Formula; Space group; Case; Functional; Result; measured
Ag₂GeTe₂S; Cmc2₁, No. 36; Ni at an interstitial site (Niᵢ); the study of a defect (r2SCAN+rVV10, against HSE06's band edges); "defect formation energy (DFE) with E_F at the center of the band gap, under defect-favoring growth conditions 1.42 eV; interstitial formation energy at mid-gap (elemental reference) 0.69 eV"; -
InN; -; -; r2SCAN+rVV10; "mass density 6.92 g/cc; E_coh 3.87 eV atom⁻¹"; density = 6.88 g/cm³, cohesive energy = 3.99 eV per atom (wurtzite)
Mn₃FeS₆; P1, No. 1; -; r2SCAN+rVV10; net magnetization 0.00 μB/atom; -
Fe₂VSe₃; Cmcm, No. 63; (113) surface plane, slab: large; r²SCAN; F adsorption energy (r2SCAN) -0.993 eV; -
TiSn₂O₆; P-42₁m, No. 113; -; r²SCAN; "mass density 6.10 g/cc; energy above the convex hull of competing phases 31 meV atom⁻¹; E_coh 5.46 eV atom⁻¹"; -
La₂W₂O₉; P-1, No. 2; Zn at an interstitial site (Znᵢ); the study of a defect (r2SCAN, against HSE06's band edges, with one trapped carrier's self-interaction removed); "defect formation energy (DFE) with E_F at the center of the band gap, under defect-favoring growth conditions -1.13 eV; interstitial formation energy at mid-gap (elemental reference) -1.13 eV"; -
Mg3BiSb; P3m1; -; the study of doping limits (r2SCAN+rVV10, against HSE06's band edges); n-type pinning energy below the CBM -0.39 eV; -
Pb₃O₄; P4₂/mbc, No. 135; neutral vacancy on the Pb sublattice (V_Pb); r²SCAN; ΔM_tot per vacancy 0.00 Bohr magnetons; -
ScGa; Pm-3m; -; r²SCAN; ΔE_f -0.63 eV atom⁻¹; -
Ta₄MoSb₄; I4/m, No. 87; -; r²SCAN; ΔE_f -0.16 eV atom⁻¹; -
ThHf₂N₄; Pnma, No. 62; neutral vacancy on the N sublattice (V_N); r²SCAN; ΔM_tot per vacancy 0.00 Bohr magnetons; -
ZrNi₄Pd; F-43m, No. 216; (100) surface plane; r²SCAN; surface energy γ 2.37 J/m2; -